First-principles data

compound  case  functional  remark  result
amorphous InGaZnO_x (In/Ga/Zn molar ratio 3/1/1)  O atom (bonded to 3 In and 1 Zn; 2.70 Å from the defect) at an O vacancy (charge 0; the missing O was bonded to 3 In; nearest metals In at 1.7 Å, In at 1.9 Å, In at 2.0 Å, In at 3.6 Å and Zn at 3.7 Å)  r2SCAN  not checked against measurements; a learned potential made the glass; with the core hole its sign may differ  initial-state O 1s binding-energy shift (relative to its element's mean in the defect-free film) 0.02 eV; initial-state O 1s binding-energy shift (relative to the same atom without the defect) 0.11 eV
amorphous In-Ga oxide (In:Ga = 1:2)  O atom (of a hydroxyl; neighbours Ga at 1.85 Å (which has 4 O), In at 2.25 Å (4 O); H at 0.973 Å; 0.97 Å from the defect) at interstitial H (charge -1; as a hydroxyl; nearest metals Ga at 2.5 Å, Ga at 2.6 Å, In at 2.7 Å, In at 3.2 Å and Ga at 3.2 Å)  r2SCAN  not checked against measurements; a learned potential made the glass; metals trap two of the electrons, and in HSE06 such forms are almost never as stable as charge +1; without the cell's charged background, about 0.2 eV higher per unit of positive charge; with the core hole its sign may differ  initial-state O 1s binding-energy shift (relative to its element's mean in the defect-free film) 0.44 eV; initial-state O 1s binding-energy shift (relative to the same atom without the defect) 0.09 eV
amorphous Ga-Zn oxide (Ga:Zn = 2:1)  O atom (bonded to 2 Ga and 1 Zn; 2.96 Å from the defect) at interstitial H (charge -1; as a hydroxyl; nearest metals Ga at 2.4 Å, Ga at 2.4 Å, Ga at 2.7 Å, Zn at 2.8 Å and Ga at 3.1 Å)  r2SCAN  not checked against measurements; a learned potential made the glass; metals trap two of the electrons; includes a lasting rearrangement of the glass; without the cell's charged background, about 0.2 eV higher per unit of positive charge; with the core hole its sign may differ  initial-state O 1s binding-energy shift (relative to its element's mean in the defect-free film) 0.17 eV; initial-state O 1s binding-energy shift (relative to the same atom without the defect) 0.16 eV
amorphous In-Ga-Zn oxide (In:Ga:Zn = 3:1:2)  O atom (of a hydroxyl; neighbours Ga at 1.86 Å (which has 5 O), In at 2.11 Å (6 O); H at 1.015 Å; 1.01 Å from the defect) at interstitial H (charge +1; as a hydroxyl; nearest metals Ga at 2.3 Å, In at 2.7 Å, In at 2.7 Å, In at 2.9 Å and In at 2.9 Å)  r2SCAN  not checked against measurements; a learned potential made the glass; includes a lasting rearrangement of the glass; without the cell's charged background, about 0.2 eV higher per unit of positive charge; with the core hole its sign may differ  initial-state O 1s binding-energy shift (relative to its element's mean in the defect-free film) 0.02 eV; initial-state O 1s binding-energy shift (relative to the same atom without the defect) 0.50 eV
amorphous In2O3  O atom (bonded to 4 In; 2.79 Å from the defect) at interstitial H (charge -1; as H on metal; nearest metals In at 2.0 Å, In at 2.1 Å, In at 2.4 Å, In at 2.8 Å and In at 3.3 Å)  r2SCAN  not checked against measurements; a learned potential made the glass; usually not the lowest form at this charge; without the cell's charged background, about 0.2 eV higher per unit of positive charge; with the core hole its sign may differ  initial-state O 1s binding-energy shift (relative to its element's mean in the defect-free film) 0.23 eV; initial-state O 1s binding-energy shift (relative to the same atom without the defect) -0.04 eV
amorphous oxide of Ga and Zn in the atomic ratio 1:1  O atom (bonded to 2 Ga and 1 Zn; 3.47 Å from the defect) at interstitial H (charge -1; as H on metal; nearest metals Ga at 1.5 Å, Zn at 2.1 Å, Ga at 2.7 Å, Zn at 2.9 Å and Ga at 3.1 Å)  r2SCAN  not checked against measurements; a learned potential made the glass; usually not the lowest form at this charge; without the cell's charged background, about 0.2 eV higher per unit of positive charge; with the core hole its sign may differ  initial-state O 1s binding-energy shift (relative to its element's mean in the defect-free film) -0.04 eV; initial-state O 1s binding-energy shift (relative to the same atom without the defect) -0.09 eV
amorphous oxide of In and Zn in the atomic ratio 5:1  O atom (bonded to 4 In; 2.98 Å from the defect) at an O vacancy holding one H (charge +1; as H on metal; the missing O was bonded to 3 In; nearest metals In at 2.1 Å, In at 2.3 Å, In at 2.4 Å, Zn at 3.1 Å and In at 3.8 Å)  r2SCAN  not checked against measurements; a learned potential made the glass; without the cell's charged background, about 0.2 eV higher per unit of positive charge; with the core hole its sign may differ  initial-state O 1s binding-energy shift (relative to its element's mean in the defect-free film) 0.43 eV; initial-state O 1s binding-energy shift (relative to the same atom without the defect) 0.25 eV
amorphous oxide of Ga and Zn in the atomic ratio 1:2  O atom (bonded to 2 Ga and 1 Zn; to 3 Ga and 1 Zn without the defect; 3.45 Å from the defect) at an O vacancy (charge +2; the missing O was bonded to 1 Ga and 2 Zn; nearest metals Zn at 1.9 Å, Ga at 2.2 Å, Zn at 2.6 Å, Ga at 3.2 Å and Ga at 3.9 Å)  r2SCAN  not checked against measurements; a learned potential made the glass; includes a lasting rearrangement of the glass; without the cell's charged background, about 0.2 eV higher per unit of positive charge; with the core hole its sign may differ  initial-state O 1s binding-energy shift (relative to its element's mean in the defect-free film) -0.50 eV; initial-state O 1s binding-energy shift (relative to the same atom without the defect) -0.84 eV
amorphous InGaZnO_x (In/Ga/Zn molar ratio 3/2/1)  O atom (of a hydroxyl; neighbours Ga at 1.87 Å (which has 4 O), In at 2.18 Å (6 O); H at 1.028 Å; 1.03 Å from the defect) at interstitial H (charge +1; as a hydroxyl; nearest metals Ga at 2.3 Å, Zn at 2.5 Å, Ga at 2.7 Å, In at 2.7 Å and Ga at 3.0 Å)  r2SCAN  not checked against measurements; a learned potential made the glass; without the cell's charged background, about 0.2 eV higher per unit of positive charge; with the core hole its sign may differ  initial-state O 1s binding-energy shift (relative to its element's mean in the defect-free film) 0.50 eV; initial-state O 1s binding-energy shift (relative to the same atom without the defect) 0.51 eV
amorphous oxide of In and Ga in the atomic ratio 2:1  O atom (neighbours In at 2.19 Å (which has 6 O), In at 2.20 Å (5 O), In at 2.25 Å (6 O), In at 2.30 Å (6 O); 2.02 Å from the defect) at an O vacancy (charge +2; the missing O was bonded to 2 In and 2 Ga; nearest metals Ga at 2.3 Å, Ga at 2.3 Å, In at 2.4 Å, In at 2.4 Å and In at 3.6 Å)  r2SCAN  not checked against measurements; a learned potential made the glass; without the cell's charged background, about 0.2 eV higher per unit of positive charge; with the core hole its sign may differ  initial-state O 1s binding-energy shift (relative to its element's mean in the defect-free film) 0.29 eV; initial-state O 1s binding-energy shift (relative to the same atom without the defect) 0.85 eV
amorphous oxide of In and Ga in the atomic ratio 3:1  O atom (bonded to 3 In and 1 Ga; 3.97 Å from the defect) at interstitial H (charge +1; as a hydroxyl; nearest metals Ga at 2.5 Å, In at 2.5 Å, In at 2.6 Å, In at 2.6 Å and In at 3.1 Å)  r2SCAN  not checked against measurements; a learned potential made the glass; without the cell's charged background, about 0.2 eV higher per unit of positive charge; with the core hole its sign may differ  initial-state O 1s binding-energy shift (relative to its element's mean in the defect-free film) -0.03 eV; initial-state O 1s binding-energy shift (relative to the same atom without the defect) 0.18 eV
amorphous oxide of In and Ga in the atomic ratio 1:5  O atom (bonded to 1 In and 2 Ga; 2.63 Å from the defect) at interstitial H (charge -1; as H on metal; nearest metals In at 1.8 Å, In at 2.0 Å, Ga at 2.8 Å, Ga at 2.8 Å and In at 3.2 Å)  r2SCAN  not checked against measurements; a learned potential made the glass; usually not the lowest form at this charge; includes a lasting rearrangement of the glass; without the cell's charged background, about 0.2 eV higher per unit of positive charge; with the core hole its sign may differ  initial-state O 1s binding-energy shift (relative to its element's mean in the defect-free film) 0.25 eV; initial-state O 1s binding-energy shift (relative to the same atom without the defect) 0.12 eV
amorphous oxide of In and Zn in the atomic ratio 1:5  O atom (neighbours Zn at 1.94 Å (which has 4 O), Zn at 1.94 Å (4 O), In at 2.06 Å (5 O)), defect-free, quenched sample 6  r2SCAN  not checked against measurements; a learned potential made the glass  initial-state O 1s binding-energy shift (relative to its element's mean in the defect-free film) -0.25 eV
amorphous InGaZnO_x (In/Ga/Zn molar ratio 2/3/1)  O atom (bonded to 1 In, 1 Ga and 1 Zn; 3.24 Å from the defect) at interstitial H (charge -1; as a hydroxyl; nearest metals Ga at 2.3 Å, Zn at 2.5 Å, Zn at 2.8 Å, Ga at 2.9 Å and In at 2.9 Å)  r2SCAN  not checked against measurements; a learned potential made the glass; it may ionize in a larger cell; metals trap two of the electrons, and in HSE06 such forms are almost never as stable as charge +1; without the cell's charged background, about 0.2 eV higher per unit of positive charge; with the core hole its sign may differ  initial-state O 1s binding-energy shift (relative to its element's mean in the defect-free film) -0.74 eV; initial-state O 1s binding-energy shift (relative to the same atom without the defect) -0.01 eV
amorphous oxide of Ga and Zn in the atomic ratio 1:5  O atom (bonded to 1 Ga and 3 Zn; 3.58 Å from the defect) at interstitial H (charge -1; as H on metal; nearest metals Zn at 1.6 Å, Zn at 1.8 Å, Zn at 3.0 Å, Zn at 3.0 Å and Zn at 3.2 Å)  r2SCAN  not checked against measurements; a learned potential made the glass; usually not the lowest form at this charge; without the cell's charged background, about 0.2 eV higher per unit of positive charge; with the core hole its sign may differ  initial-state O 1s binding-energy shift (relative to its element's mean in the defect-free film) 0.37 eV; initial-state O 1s binding-energy shift (relative to the same atom without the defect) -0.09 eV
amorphous oxide of In and Zn in the atomic ratio 1:2  O atom (bonded to 2 In and 2 Zn; 3.19 Å from the defect) at interstitial H (charge -1; as H on metal; nearest metals Zn at 1.7 Å, Zn at 1.8 Å, In at 2.9 Å, Zn at 3.0 Å and Zn at 3.2 Å)  r2SCAN  not checked against measurements; a learned potential made the glass; usually not the lowest form at this charge; without the cell's charged background, about 0.2 eV higher per unit of positive charge; with the core hole its sign may differ  initial-state O 1s binding-energy shift (relative to its element's mean in the defect-free film) -0.13 eV; initial-state O 1s binding-energy shift (relative to the same atom without the defect) -0.10 eV
amorphous InGaZnO_x (In/Ga/Zn molar ratio 5/1/6)  O atom (neighbours Ga at 1.89 Å (which has 4 O), Zn at 2.01 Å (4 O), Zn at 2.15 Å (3 O), In at 2.21 Å (6 O); 2.66 Å from the defect) at interstitial H (charge -1; as H on metal; nearest metals Zn at 1.6 Å, Zn at 1.7 Å, In at 3.1 Å, In at 3.4 Å and Zn at 3.4 Å)  r2SCAN  not checked against measurements; a learned potential made the glass; usually not the lowest form at this charge; includes a lasting rearrangement of the glass; without the cell's charged background, about 0.2 eV higher per unit of positive charge; with the core hole its sign may differ  initial-state O 1s binding-energy shift (relative to its element's mean in the defect-free film) 0.45 eV; initial-state O 1s binding-energy shift (relative to the same atom without the defect) 0.54 eV
amorphous In-Ga-Zn oxide (In:Ga:Zn = 5:1:3)  O atom (bonded to 3 In; 2.44 Å from the defect) at an O vacancy holding one H (charge -1; as H on metal; the missing O was bonded to 4 In; nearest metals In at 1.8 Å, In at 1.9 Å, In at 2.1 Å, In at 2.8 Å and Ga at 3.7 Å)  r2SCAN  not checked against measurements; a learned potential made the glass; it may ionize in a larger cell; metals trap two of the electrons, and in HSE06 such forms are almost never as stable as charge +1; without the cell's charged background, about 0.2 eV higher per unit of positive charge; with the core hole its sign may differ  initial-state O 1s binding-energy shift (relative to its element's mean in the defect-free film) -0.65 eV; initial-state O 1s binding-energy shift (relative to the same atom without the defect) -0.25 eV
amorphous oxide of In and Ga in the atomic ratio 1:1  O atom (bonded to 3 In and 1 Ga; 2.87 Å from the defect) at interstitial H (charge -1; as a hydroxyl; nearest metals In at 2.5 Å, In at 2.5 Å, In at 2.6 Å, In at 2.8 Å and Ga at 3.0 Å)  r2SCAN  not checked against measurements; a learned potential made the glass; metals trap two of the electrons, and in HSE06 such forms are almost never as stable as charge +1; includes a lasting rearrangement of the glass; without the cell's charged background, about 0.2 eV higher per unit of positive charge; with the core hole its sign may differ  initial-state O 1s binding-energy shift (relative to its element's mean in the defect-free film) -0.07 eV; initial-state O 1s binding-energy shift (relative to the same atom without the defect) 0.28 eV
amorphous oxide of In and Zn in the atomic ratio 2:1  O atom (bonded to 2 In and 2 Zn; 3.43 Å from the defect) at interstitial H (charge -1; as a hydroxyl; nearest metals Zn at 2.4 Å, Zn at 2.5 Å, Zn at 2.5 Å, Zn at 2.6 Å and In at 3.0 Å)  r2SCAN  not checked against measurements; a learned potential made the glass; it may ionize in a larger cell; metals trap two of the electrons, and in HSE06 such forms are almost never as stable as charge +1; without the cell's charged background, about 0.2 eV higher per unit of positive charge; with the core hole its sign may differ  initial-state O 1s binding-energy shift (relative to its element's mean in the defect-free film) -0.61 eV; initial-state O 1s binding-energy shift (relative to the same atom without the defect) -0.40 eV
amorphous InGaZnO_x (In/Ga/Zn molar ratio 1/1/2)  O atom (bonded to 2 Ga and 1 Zn; 3.37 Å from the defect) at interstitial H (charge -1; as H on metal; nearest metals Zn at 1.7 Å, Ga at 1.7 Å, Zn at 2.6 Å, Ga at 3.2 Å and In at 3.3 Å)  r2SCAN  not checked against measurements; a learned potential made the glass; usually not the lowest form at this charge; includes a lasting rearrangement of the glass; without the cell's charged background, about 0.2 eV higher per unit of positive charge; with the core hole its sign may differ  initial-state O 1s binding-energy shift (relative to its element's mean in the defect-free film) 0.01 eV; initial-state O 1s binding-energy shift (relative to the same atom without the defect) -0.56 eV
amorphous InGaZnO_x (In/Ga/Zn molar ratio 2/1/2)  O atom (bonded to 3 In and 1 Ga; 2.81 Å from the defect) at an O vacancy (charge 0; the missing O was bonded to 2 In, 1 Ga and 1 Zn; nearest metals Zn at 1.5 Å, Ga at 1.6 Å, In at 2.7 Å, In at 2.7 Å and Zn at 3.2 Å)  r2SCAN  not checked against measurements; a learned potential made the glass; with the core hole its sign may differ  initial-state O 1s binding-energy shift (relative to its element's mean in the defect-free film) -0.06 eV; initial-state O 1s binding-energy shift (relative to the same atom without the defect) 0.15 eV
amorphous InGaZnO_x (In/Ga/Zn molar ratio 2/1/3)  O atom (bonded to 1 In and 3 Zn; 2.78 Å from the defect) at interstitial H (charge +1; as a hydroxyl; nearest metals Zn at 2.2 Å, Zn at 2.4 Å, Zn at 2.4 Å, Zn at 2.5 Å and Zn at 3.2 Å)  r2SCAN  not checked against measurements; a learned potential made the glass; includes a lasting rearrangement of the glass; without the cell's charged background, about 0.2 eV higher per unit of positive charge; with the core hole its sign may differ  initial-state O 1s binding-energy shift (relative to its element's mean in the defect-free film) 0.07 eV; initial-state O 1s binding-energy shift (relative to the same atom without the defect) 0.14 eV
amorphous InGaZnO_x (In/Ga/Zn molar ratio 1/3/2)  O atom (bonded to 1 Ga and 2 Zn; 3.07 Å from the defect) at an O vacancy (charge 0; the missing O was bonded to 2 Ga and 1 Zn; nearest metals Ga at 1.5 Å, Ga at 1.5 Å, Zn at 2.0 Å, Ga at 2.9 Å and Zn at 3.5 Å)  r2SCAN  not checked against measurements; a learned potential made the glass; with the core hole its sign may differ  initial-state O 1s binding-energy shift (relative to its element's mean in the defect-free film) -0.16 eV; initial-state O 1s binding-energy shift (relative to the same atom without the defect) 0.12 eV